- unsupported (111) nanosheet comprising 4 cationic layers of orthorhombic Pca21-HfO2, P ∥ c, F⁻(ads) on the P+ face and substitutional F_O on the P− face, 1 of each per 45 Å² cell: r2SCAN+rVV10 (remark: not checked against measurements; the k-mesh can miss a band edge) surface ionization energy at the positive end of the polarization 7.62 eV, IE of the P⁻ face 7.03 eV, electron affinity of the positive polar surface 2.92 eV, electron affinity (negative polarization face) 2.34 eV, calculated band gap (counting any surface states) 4.69 eV
- vacuum-separated ZrO2 (011) slab containing 8 cation layers and constructed from the monoclinic structure (space group P21/c), O → 2 F substitution, 3 per 38 Å² on each side: one-shot HSE06 on r2SCAN+rVV10 orbitals and geometries (remark: this method missed its lab check; the k-mesh can miss a band edge) ionization energy (IE) from the bulk VBM to the mean vacuum level of the two faces 10.37 eV
- unsupported (010) nanosheet comprising 2 cationic layers of orthorhombic Pca21-Hf0.5Zr0.5O2, polarization along the c axis, alternating Hf/Zr layers, coverage of 2 H2O per 27 Å² on each surface: HSE06 on r2SCAN+rVV10 geometries (remark: not checked against measurements; sensitive to the arrangement of H; the k-mesh can miss a band edge) ionisation energy I (mean of top and bottom faces) 8.00 eV, electron affinity χ (two-surface average) 1.68 eV, calculated band gap (counting any surface states) 6.32 eV
- unsupported (110) nanosheet of 10 cation layers taken from cubic rock-salt MgO (Fm-3m), 2×2 cell, with 1 × (O replaced by 2 F) on each face per 50 Å² cell: one-shot HSE06 on r2SCAN+rVV10 orbitals and geometries (remark: not checked against measurements; the k-mesh can miss a band edge) ionisation energy I (mean of top and bottom faces) 6.62 eV, electron affinity χ (two-surface average) 2.45 eV, calculated band gap (counting any surface states) 4.18 eV